Calculations on a-GaGeSeS (atomic ratio Ga:Ge:Se:S = 23:10:54:13) with r2SCAN+rVV10 (remark: a learned potential made the glass; this method failed its lab check; its conductivities tend to be low) yield a Allen-Feldman thermal conductivity (600 K) of 0.183 W/(m K).
With r2SCAN+rVV10, we obtain for a-In36.2Sn3.1O60.6 (remark: a learned potential made the glass) a density of 6.91 g/cm³.
Calculations on a-Si40.3Zr2.1O2.9N54.7 with r2SCAN+rVV10 (remark: a learned potential made the glass; this method failed its lab check; its conductivities tend to be low) yield a Allen-Feldman thermal conductivity at 300 K of 1.33 W/(m K) and a thermal diffusivity at 300 K of 0.641 mm²/s.
Calculations on a-WSiBP (atomic ratio W:Si:B:P = 52:9:20:19) with DFT-r2SCAN (remark: a learned potential made the glass) yield a density of 12.977 g/cm³, a mean coordination of 10.159, a mean bond length of 2.621 Å and a formation energy of 0.066 eV/atom.